Simulation summary

Compound	Space group	Case	Functional	Remark	Result
Be	P6_3/mmc, hexagonal	cleavage along the (01-12) plane, bulk interplanar distance at the cut d = 0.44 Å	DFT-r2SCAN	-	traction at a rigid opening displacement of 0.15 Å 20.5 GPa; traction at a rigid opening displacement of 0.3 Å 32.7 GPa; traction at a rigid opening displacement of 0.45 Å 38.7 GPa; traction at a rigid opening displacement of 0.6 Å 40.4 GPa; traction at a rigid opening displacement of 0.8 Å 37.2 GPa; traction at a rigid opening displacement of 1.05 Å 25.7 GPa
ZrC	Fm-3m, cubic	cleavage along the (110) plane, cleavage across an interplanar gap of 1.67 Å, exposing Zr and C atoms on each side	DFT-r2SCAN	-	traction at a rigid opening displacement of 1.4 Å 28.7 GPa; traction at a rigid opening displacement of 1.9 Å 17.2 GPa; traction at a rigid opening displacement of 2.6 Å 7.63 GPa; traction at a rigid opening displacement of 3.6 Å 2.29 GPa
Cu	Fm-3m, cubic	cleavage along a (111) plane doped with Mo at Cu sites, 1 Mo per 4 primitive in-plane unit cells (planar density 4.52 × 10¹⁴ cm⁻²), electrically neutral cell, fracture plane between layers initially 2.06 Å apart	DFT-r2SCAN	-	traction at a rigid opening displacement of 0.25 Å 18.9 GPa; traction at a rigid opening displacement of 0.45 Å 22.7 GPa; traction at a rigid opening displacement of 0.49 Å 22.8 GPa; traction at a rigid opening displacement of 0.65 Å 21.9 GPa; traction at a rigid opening displacement of 0.9 Å 18.3 GPa; traction at a rigid opening displacement of 1.4 Å 10.8 GPa
GaAs	F-43m, cubic	cleavage along the (110) plane, cleavage across an interplanar gap of 2.00 Å, exposing Ga and As atoms on each side	DFT-r2SCAN	-	traction at a rigid opening displacement of 0.15 Å 8.20 GPa; traction at a rigid opening displacement of 0.3 Å 13.2 GPa; traction at a rigid opening displacement of 0.45 Å 15.6 GPa; traction at a rigid opening displacement of 0.6 Å 16.5 GPa; traction at a rigid opening displacement of 0.67 Å 16.5 GPa; traction at a rigid opening displacement of 0.8 Å 16.3 GPa
Al	Fm-3m	cleavage through a sheet of Y on Al sites in the (111) plane, 3.63 Y per nm² or 1 per 4 primitive cells of the plane, neutral cell, cut between atomic planes 2.30 Å apart	DFT-r2SCAN	-	traction at a rigid opening displacement of 2.2 Å 2.56 GPa
Rh	Fm-3m	cleavage through a sheet of As on Rh sites in the (111) plane, 4.0 As per nm² or 1 per 4 primitive cells of the plane, neutral cell, cut between atomic planes 2.19 Å apart	DFT-r2SCAN	-	traction at a rigid opening displacement of 0.25 Å 24.4 GPa; traction at a rigid opening displacement of 0.45 Å 28.4 GPa; traction at a rigid opening displacement of 0.65 Å 26.6 GPa; traction at a rigid opening displacement of 0.9 Å 21.7 GPa; traction at a rigid opening displacement of 1.4 Å 12.3 GPa; traction at a rigid opening displacement of 2.2 Å 4.07 GPa
Ru	P6_3/mmc, hexagonal	cleavage along a (0001) plane doped with P at Ru sites, 1 P per 4 primitive in-plane unit cells (planar density 3.95 × 10¹⁴ cm⁻²), electrically neutral cell, fracture plane between layers initially 2.13 Å apart	DFT-r2SCAN	-	traction at a rigid opening displacement of 0.25 Å 27.4 GPa; traction at a rigid opening displacement of 0.45 Å 32.7 GPa; traction at a rigid opening displacement of 0.5 Å 32.9 GPa; traction at a rigid opening displacement of 0.65 Å 31.8 GPa; traction at a rigid opening displacement of 0.9 Å 27.3 GPa; traction at a rigid opening displacement of 1.4 Å 16.8 GPa
Si	Fd-3m, cubic	(111) cleavage through a layer of interstitial H, H areal density 7.8 nm⁻², i.e. 1 per 2D primitive cell, uncharged cell, interlayer spacing 2.36 Å at the cut	DFT-r2SCAN	the guests' form in the crystal is probably only metastable	traction at a rigid opening displacement of 2.2 Å 0.28 GPa
Co	P6_3/mmc, hexagonal	cleavage along a (0001) plane doped with Cu at Co sites, 1 Cu per 4 primitive in-plane unit cells (planar density 4.78 × 10¹⁴ cm⁻²), electrically neutral cell, fracture plane between layers initially 1.98 Å apart	DFT-PBEsol	-	traction at a rigid opening displacement of 0.25 Å 27.7 GPa; traction at a rigid opening displacement of 0.45 Å 34.2 GPa; traction at a rigid opening displacement of 0.53 Å 34.6 GPa; traction at a rigid opening displacement of 0.65 Å 33.7 GPa; traction at a rigid opening displacement of 0.9 Å 28.9 GPa; traction at a rigid opening displacement of 1.4 Å 16.8 GPa
Ge	Fd-3m, cubic	(111) cleavage through a layer of interstitial H, H areal density 14.31 nm⁻², i.e. 2 per 2D primitive cell, uncharged cell, interlayer spacing 2.46 Å at the cut	DFT-r2SCAN	the guests by themselves already part the crystal	traction at a rigid opening displacement of 0.25 Å -0.26 GPa; traction at a rigid opening displacement of 0.45 Å 0.00 GPa; traction at a rigid opening displacement of 0.65 Å 0.04 GPa; traction at a rigid opening displacement of 0.9 Å 0.20 GPa; traction at a rigid opening displacement of 1.08 Å 0.19 GPa; traction at a rigid opening displacement of 1.4 Å 0.16 GPa
Ni2Al3	P-3m1, trigonal	cleavage along the (0001) plane, D513 structure, cut between atomic planes 1.44 Å apart, with Al outermost on both sides	DFT-r2SCAN	-	traction at a rigid opening displacement of 1.4 Å 14.9 GPa; traction at a rigid opening displacement of 1.9 Å 7.67 GPa; traction at a rigid opening displacement of 2.6 Å 2.26 GPa; traction at a rigid opening displacement of 3.6 Å 0.50 GPa
ZnS	F-43m, cubic	cleavage along the (110) plane, cleavage across an interplanar gap of 1.91 Å, exposing Zn and S atoms on each side	DFT-r2SCAN	-	traction at a rigid opening displacement of 0.15 Å 7.68 GPa; traction at a rigid opening displacement of 0.3 Å 11.7 GPa; traction at a rigid opening displacement of 0.45 Å 13.4 GPa; traction at a rigid opening displacement of 0.51 Å 13.6 GPa; traction at a rigid opening displacement of 0.6 Å 13.4 GPa; traction at a rigid opening displacement of 0.8 Å 12.2 GPa